Calculated properties

Within r2SCAN+rVV10, α-Bi2O2(SeO3) (space group Aem2) is found to have a separation between the self-trapped electron level and the bottom of the conduction band of 2.59 eV, an EST (electron) of 0.43 eV and a small electron polaron binding energy on a metal or metalloid site of 0.00 eV. trigonal SrSiTeO₆ (space group P312, no. 149) was studied in r2SCAN, where its separation between the self-trapped electron level and the bottom of the conduction band equals 2.23 eV, its EST (electron) equals 0.71 eV and its small electron polaron binding energy on a metal or metalloid site equals 0.71 eV. Within r2SCAN, columbite Nb₂MgO₆ is found to have a separation between the self-trapped electron level and the bottom of the conduction band of 1.59 eV, an EST (electron) of 0.66 eV and a Nb-site electron polaron level below the conduction band edge of 1.59 eV. Within r2SCAN, triclinic K₄TeO₄ (space group P1̄, no. 2) is found to have a separation between the self-trapped electron level and the bottom of the conduction band of 1.32 eV, an EST (electron) of 0.47 eV and a Te-site electron polaron level below the conduction band edge of 1.32 eV. Within r2SCAN, tetragonal VGaO₄ (space group I4̄, no. 82) is found to have a separation between the self-trapped electron level and the bottom of the conduction band of 1.55 eV, an EST (electron) of 0.63 eV and a V-site electron polaron level below the conduction band edge of 1.55 eV. Within r2SCAN, Li2Ta4O11 (space group R-3c) is found to have a separation between the self-trapped electron level and the bottom of the conduction band of 0.88 eV and an EST (electron) of 0.08 eV. α-Cs2MoO4 (space group Pnma) was studied in r2SCAN, where its separation between the self-trapped electron level and the bottom of the conduction band equals 2.24 eV, its EST (electron) equals 1.02 eV and its Mo-site electron polaron level below the conduction band edge equals 2.24 eV. cubic UMgBa₂O₆ (space group Fm3̄m, no. 225) was studied in r2SCAN, where its separation between the self-trapped electron level and the bottom of the conduction band equals 1.58 eV and its EST (electron) equals 0.80 eV. Within r2SCAN, monoclinic Ti₄Tl₂O₉ (space group C2/m, no. 12) is found to have a separation between the self-trapped electron level and the bottom of the conduction band of 1.11 eV, an EST (electron) of 0.39 eV and a Ti-site electron polaron level below the conduction band edge of 1.11 eV. Ba3SrMo4O16 (space group P1) was studied in r2SCAN, where its separation between the self-trapped electron level and the bottom of the conduction band equals 1.95 eV, its EST (electron) equals 0.90 eV and its Mo-site electron polaron level below the conduction band edge equals 1.95 eV. Within r2SCAN, Y2Mo4O15 (space group P21/c) is found to have a separation between the self-trapped electron level and the bottom of the conduction band of 1.60 eV and an EST (electron) of 0.68 eV. Within r2SCAN, trigonal Nb₄Ca₅O₁₅ (space group P3̄c1, no. 165) is found to have a separation between the self-trapped electron level and the bottom of the conduction band of 0.89 eV, an EST (electron) of 0.37 eV and a small electron polaron binding energy on a metal or metalloid site of 0.37 eV.